DFT results

Calculations on Pd interstitial migration in hexagonal hafnium metal (Hf) (space group P6$_3$/mmc, no. 194) with r2SCAN yield a local magnetic moment on Pd in the most stable configuration of 0 μ_B, a relaxation volume in the lowest-energy state of 22.0 Å^3 and a shortest Pd-Hf distance in the lowest-energy state of 2.42 Å.